Simulation summary

DFT-PBEsol gives Ga2AlB2N5 (space group R3m) a lowest optical phonon frequency at Γ (imaginary shown as negative) of 94.21 1/cm.
BEEF-vdW gives rhombohedral CdPb3S3Se (space group R3m) (on the lattice of MgPb3S3Se) a calculated bandgap energy of 0.72 eV.
MS-B86bl gives Ti2AlN MAX phase (-0.5% biaxial strain in the (0001) plane) a DOS within ~0.2 eV of EF of 0.443 states/eV per atom, an elastic strain energy of 0.735 meV per atom and an average in-plane stress (σxx + σyy)/2 (tensile > 0) of -1.677 GPa.
DFT (r2SCAN) predicts that tetragonal AgHg2AlS4 (space group I-42m) has a formation energy from the elements of -0.57 eV atom⁻¹.
hybrid DFT (HSE06) gives tetragonal Lu6Pb3O2 (space group I4/mmm) (remark: without LO-TO splitting) a highest optical phonon frequency at Γ of 350 1/cm.
LC-ωPBE predicts that monoclinic Li2MgI4 (space group C2/m) (remark: without LO-TO splitting) has a highest optical phonon frequency at Γ of 332 1/cm.
hybrid DFT (HSE06) gives tetragonal YAuP2 (space group I-4m2) (remark: without LO-TO splitting) a highest optical phonon frequency at Γ of 479 1/cm.
HSEsol gives cubic Li3Ga (space group Fm-3m) (-3.6% biaxial strain in the (110) plane) (remark: without LO-TO splitting) a highest optical phonon frequency at Γ of 443 1/cm.